Calculated properties

Ni2ScSi2(103) slab (space group I4/mmm, no. 139), spin polarisation off
functional: r²SCAN
work function: 4.43 eV

Zr4AlGe (space group I422), (111) surface
functional: r²SCAN
work function: 3.76 eV

Zr3In (space group P63/mmc), (10-10) surface
functional: r²SCAN
work function: 3.93 eV

Ir2Mg3P2(011) slab (space group Cmcm, no. 63)
functional: r²SCAN
work function: 3.67 eV

Gd2Os3Al (space group P63/mmc), (10-12) surface
functional: r²SCAN
work function: 3.22 eV

Zn2HgPd5(114) slab (space group I4/mmm, no. 139)
functional: r²SCAN+rVV10
work function: 4.80 eV

Sc2SiTe(001) slab (space group I41/amd, no. 141)
functional: r²SCAN
work function: 4.18 eV

Ag6MoCl12 (space group R-3), (2-1-13) surface
functional: r²SCAN
work function: 6.53 eV

Th3C2O (space group Immm), (001) surface
functional: r²SCAN+rVV10
work function: 2.15 eV

PtFeZr4(100) slab (space group I422, no. 97)
functional: r²SCAN
work function: 2.96 eV

Ga7Cu2Ru(103) slab (space group P4/mnc, no. 128)
functional: r²SCAN
work function: 4.35 eV

Rh5Nb2(010) slab (space group Cmmm, no. 65)
functional: r²SCAN
work function: 4.78 eV

Zr5Si3B(10-10) slab (space group P63/mcm, no. 193)
functional: r²SCAN
work function: 4.44 eV

platinum digermanide (PtGe2) (space group Pnnm, no. 58), (110) surface
functional: r²SCAN
work function: 4.44 eV

A15 trimolybdenum silicide(100) slab
functional: r²SCAN
work function: 4.36 eV

CdMn(211) slab (space group Pm-3m, no. 221)
functional: r²SCAN
work function: 4.03 eV

Au4Ca5(100) slab (space group P21/c, no. 14)
functional: r²SCAN+rVV10
work function: 3.30 eV

Ni12Mn3Ta(111) slab (space group Im-3m, no. 229)
functional: r²SCAN
work function: 4.75 eV

Hg2MnTh6(10-10) slab (space group P-62m, no. 189)
functional: r²SCAN
work function: 3.37 eV

TaHf2B6(10-11) slab (space group P6/mmm, no. 191)
functional: r²SCAN
work function: 3.67 eV

Ga3Ca3Li(20-1) slab (space group C2/m, no. 12)
functional: GGA-PBEsol
work function: 2.77 eV

Ti3ScN4(201) slab (space group Cmmm, no. 65)
functional: r²SCAN
work function: 2.50 eV

AlPd5Sb(112) slab (space group P4/mmm, no. 123)
functional: r²SCAN
work function: 4.77 eV

ordered Zr0.8Ti0.2N(001) slab (space group I4/m, no. 87)
functional: r²SCAN
work function: 2.22 eV